First-principles data

Q: What does PBE give for ordered PtGe$_{0.5}$Si$_{0.5}$ in Pmc2$_1$?
A: The V/N is 16.1 A^3/atom.

Q: What does PET-OMAD-S (machine-learned potential) give for B1 In1 N2 in P3m1?
A: The E$_{form}$ is 0.05 eV/atom.